Computed values

* Mn2AlGe in I4mm: DFT (PBEsol) (remark: doubtful: the average over energy may be far from the value at the Fermi level itself, and can even change the other way) density of states N(E) averaged over approximately E$_F$ ± 0.2 eV 0.630 states/eV per atom
* ZrSi2 in P6222: HSE12s density of states N(E) averaged over approximately E$_F$ ± 0.2 eV 0.342 states/eV per atom
* Ni$_2$In$_3$ in No. 164: LDA (VWN) density of states N(E) averaged over approximately E$_F$ ± 0.2 eV 0.338 states/eV per atom
* LaHfNi$_2$Ge$_2$ in No. 164: hybrid DFT (HSE06) density of states N(E) averaged over approximately E$_F$ ± 0.2 eV 0.362 states/eV per atom
* L12 TiCo$_3$ in No. 221, (001)-plane biaxial strain: -1.5%: DFT (r2SCAN) (remark: doubtful) density of states N(E) averaged over approximately E$_F$ ± 0.2 eV 0.781 states/eV per atom, mean magnitude of the group velocity on the Fermi surface 2.838 10⁵ m/s, spin polarisation in the vicinity of the Fermi level -91.87 %, largest on-site spin moment 1.370 Bohr magnetons, total energy per atom referenced to zero strain 2.164 meV atom⁻¹, average in-plane stress (σ$_{xx}$ + σ$_{yy}$)/2 (tensile > 0) -2.197 GPa
* V3TiC4 in Cmmm: LDA (VWN) density of states N(E) averaged over approximately E$_F$ ± 0.2 eV 0.504 states/eV per atom
* MnFeZn$_4$ in No. 123: HISS density of states N(E) averaged over approximately E$_F$ ± 0.2 eV 0.212 states/eV per atom, spin polarisation in the vicinity of the Fermi level -11.60 %, largest on-site spin moment 4.337 Bohr magnetons
* PbCdSn$_2$Sb$_4$ in No. 82: rev-vdW-DF2 density of states N(E) averaged over approximately E$_F$ ± 0.2 eV 0.407 states/eV per atom